Computed values

[r2SCAN] (100)-oriented xenotime-type EuAsO₄ surface, terminated by O over EuAsO₂: outward displacement of the outermost O atoms relative to the slab centre = -0.02 angstrom
[HSE06] (001)-oriented La1 P1 S1 surface (Pnma, #62), terminated by S over S and La, from the bulk band edges: electron affinity = 4.61 eV
[r2SCAN] TbRhIn5 (P4/mmm), (100) surface, ending in TbRhIn2 over 3 In: vacuum work function = 4.07 eV
[r2SCAN] cuprite Cu₂O, chlorine atom occupying an oxygen lattice site (remark: the host may rearrange around Cl_O(-1)): metastable E(0/-) - E_VBM = 0.40 eV
[DD-RSH-CAM] Al2 Ga1 N3 (Cc, #9), nitrogen monovacancy, at (0.37, 0.41, 0.12), Wyckoff 4a: E(3+/2+) - E_VBM = 1.03 eV, E_CBM - E(3+/2+) = 4.32 eV, E(2+/+) - E_VBM = 1.26 eV, E_CBM - E(2+/+) = 4.09 eV, E(+/0) - E_VBM = 4.24 eV, E_CBM - E(+/0) = 1.10 eV
[r2SCAN] Sc4P3S (Cmmm), (110) surface, ending in half a plane of PS over 2 Sc: directionally averaged tensile surface stress = -0.6 N/m
[r2SCAN] La3 Sn5 (Cmcm, #63), neutral lanthanum monovacancy, Wyckoff 4c, x = 0, y = 0.14, z = 0.25, lanthanum-rich: unrelaxed defect formation energy = 2.84 eV
[r2SCAN with HSE06 band edges] MgBeSe2 (I-42d), Be on Mg's site, in the growth that favours it most: formation energy with the Fermi level at midgap = 0.30 eV